Simulation summary

Crystal; Symmetry; Case; Method; Remark; E_form [eV]
tetragonal FeNiZn₂; No. 99; neutral point defect V_Fe, 32-atom supercell, elemental reference states; BEEF-vdW; doubtful: it includes the strain energy of another functional's geometry; 1.16
rhombohedral La₆UO₁₂; No. 148; neutral point defect V_La, 38-atom supercell, elemental reference states; PBEsol; -; 13.24
tetragonal Sr₂AgCu₃P₄; No. 115; neutral point defect V_Cu (4-fold site), 30-atom supercell, elemental reference states; LDA; doubtful: it includes the strain energy of another functional's geometry; 0.80
monoclinic HCrO₂; No. 9; neutral point defect Hᵢ, 32-atom supercell, elemental reference states; r²SCAN; -; 2.31
ZnAl2Se3Te; P1; neutral Zn-on-Se antisite (site 3 of 3), 35-atom cell, from the pure elements; HSE06; -; 3.79
monoclinic PdSnSe₄; No. 12; neutral point defect V_Se (next to 1 Pd and 2 Sn), 36-atom supercell, elemental reference states; optB88-vdW; doubtful: it includes the strain energy of another functional's geometry; 1.34
rhombohedral ordered Sn₀.₀₆₂₅Ge₀.₅₆₂₅Si₀.₃₇₅; No. 160; neutral point defect V_Si (site 4 of 6), 48-atom supercell, elemental reference states; vdW-DF-cx; doubtful: it includes the strain energy of another functional's geometry; 0.57
tetragonal ScAsTe; No. 129; neutral point defect Scᵢ, 24-atom supercell, elemental reference states; optB88-vdW; doubtful: it includes the strain energy of another functional's geometry; 0.47
cubic Ca₆ZrSe₈; No. 225; neutral point defect V_Se (6-fold site), 30-atom supercell, elemental reference states; PBEsol; -; 4.42
orthorhombic UFeSi; No. 62; neutral point defect Fe_Si, 24-atom supercell, elemental reference states; PBEsol; -; 1.50
Rb2KAg3Sb2; R-3m; neutral K-on-Ag antisite, 32-atom cell, from the pure elements; r²SCAN; -; 0.45
In2Ga2N3As; R3m; neutral N vacancy (next to 1 Ga and 3 In), 32-atom cell, from the pure elements; HSE06; doubtful: it includes the strain energy of another functional's geometry; 2.01
orthorhombic Y₅Rh₂Pt; No. 69; neutral point defect V_Y (4-fold site), 32-atom supercell, elemental reference states; HSE06; doubtful: it includes the strain energy of another functional's geometry; 1.43
orthorhombic Pb₃SnSe₄; No. 31; neutral point defect Pb_Se (site 3 of 3), 32-atom supercell, elemental reference states; PBEsol; doubtful; 2.28
cubic ordered Zr₀.₅Ti₀.₅Zn₂; No. 216; neutral point defect V_Zr, 24-atom supercell, elemental reference states; HSE06; doubtful: it includes the strain energy of another functional's geometry; 2.79
V6WMo; Amm2; neutral Mo vacancy, 32-atom cell, from the pure elements; r2SCAN+SOC; doubtful: it includes the strain energy of another functional's geometry; 3.62
monoclinic GaAl₄P₄Sb; No. 8; neutral point defect V_P (site 2 of 4), 30-atom supercell, elemental reference states; PBEsol+D3(BJ); doubtful: it includes the strain energy of another functional's geometry; 3.55
monoclinic ZrCl₂I₂; No. 13; neutral point defect V_Cl, 30-atom supercell, elemental reference states; r2SCAN+D3(BJ)-ATM; doubtful: it includes the strain energy of another functional's geometry; 3.99
tetragonal Ti₈GaC₄; No. 87; neutral point defect Oᵢ, 26-atom supercell, elemental reference states; SevenNet-0 (machine-learned potential); -; -3.80
tetragonal NbOBr₃; No. 113; neutral point defect V_Nb, 40-atom supercell, elemental reference states; PET-OMat-S+D3(BJ) (machine-learned potential); -; 8.13
Pt4GeSi; P4/mmm; neutral Si vacancy, 24-atom cell, from the pure elements; PBEsol; -; 3.40
cubic TiTaW₂; No. 216; neutral point defect V_W (next to 4 Ta and 4 W), 32-atom supercell, elemental reference states; BEEF-vdW; doubtful: it includes the strain energy of another functional's geometry; 3.47
Ti8CO4; P-4m2; neutral Ti vacancy (next to 3 O), 26-atom cell, from the pure elements; MS-PBEl; doubtful: it includes the strain energy of another functional's geometry; 1.48
trigonal Mg₃Cd₂ZnS₆; No. 156; neutral point defect V_Zn, 48-atom supercell, elemental reference states; PET-OMat-S (machine-learned potential); -; 3.59